First-principles data

Q: What does r2SCAN+rVV10 give for Ba(OH)2·H2O in Pmc21?
A: The average Ba Bader charge is 1.63 e, the average O Bader charge is -1.32 e and the average H Bader charge is 0.58 e.

Task: estimate the r²SCAN result for monoclinic Ag3Ni2La2 in #12.
Answer: average La Bader charge 1.34 e, average Ni Bader charge -0.69 e and average Ag Bader charge -0.43 e

Task: estimate the r²SCAN result for rhombohedral Al3Ni4Ge in #146.
Answer: average Ni Bader charge -1.37 e, average Al Bader charge 1.88 e and average Ge Bader charge -0.17 e

Task: estimate the r2SCAN+rVV10 result for rhombohedral Ba2SeS in #160.
Answer: average Ba Bader charge 1.44 e, average Se Bader charge -1.42 e and average S Bader charge -1.46 e

Task: estimate the r²SCAN result for tetragonal Rh4YLa2As3 in #115.
Answer: average La Bader charge 1.54 e, average Y Bader charge 1.58 e, average Rh Bader charge -0.70 e and average As Bader charge -0.62 e

Task: estimate the r²SCAN result for orthorhombic Be2Rb2Si2O7 in #34.
Answer: average Rb Bader charge 0.88 e, average Be Bader charge 1.76 e, average Si Bader charge 3.34 e and average O Bader charge -1.71 e

Q: What does r²SCAN give for Mg2Ni2H5 in P4/mmm?
A: The average Mg Bader charge is 1.68 e, the average Ni Bader charge is -0.28 e and the average H Bader charge is -0.56 e.

Task: estimate the r2SCAN+rVV10 result for orthorhombic HgTl2LiBr5 in #36.
Answer: average Li Bader charge 0.89 e, average Tl Bader charge 0.69 e, average Hg Bader charge 0.77 e and average Br Bader charge -0.61 e

Task: estimate the r²SCAN result for hexagonal Au3Ca in #194.
Answer: average Ca Bader charge 1.43 e and average Au Bader charge -0.48 e

Q: What does r²SCAN give for Li3Zn(CO3)(PO4) in P21?
A: The average Li Bader charge is 0.91 e, the average Zn Bader charge is 1.41 e, the average C Bader charge is 2.36 e, the average P Bader charge is 3.87 e and the average O Bader charge is -1.48 e.

Task: estimate the r²SCAN result for orthorhombic Ir3Co3Ta2 in #47.
Answer: average Ta Bader charge 1.56 e, average Co Bader charge -0.04 e and average Ir Bader charge -1.00 e

Task: estimate the r2SCAN+rVV10 result for rhombohedral GaBiK2I6 in #146.
Answer: average K Bader charge 0.85 e, average Bi Bader charge 1.17 e, average Ga Bader charge 0.59 e and average I Bader charge -0.58 e